α-GaN, P dopant on a N site adjacent to a F dopant on a N site, charge +1, spin 1/2, about C1 symmetry, nucleus: Ga with 4 N at 1.93 to 1.95 Å, 5.17 Å from the atom with the most spin; PBEsol on HSE06 geometries (remark: this charge is never the stable one; the sign means little, as η is near 1); ⁶⁹Ga quadrupolar coupling constant C_Q -5.42 MHz
β-Ga2O3, Pb dopant on a Ga site, charge 0, spin 1/2, on the Ga site with 6 O at a mean 2.00 Å, about Cs symmetry, nucleus: Ga with 6 O at 1.92 to 2.10 Å, 5.49 Å from the atom with the most spin, mean of 2 alike; r²SCAN on HSE06 geometries (remark: this charge is never the stable one); ⁶⁹Ga quadrupolar coupling constant C_Q 12.5 MHz; Voronoi atomic spin population ρ 0.001 electrons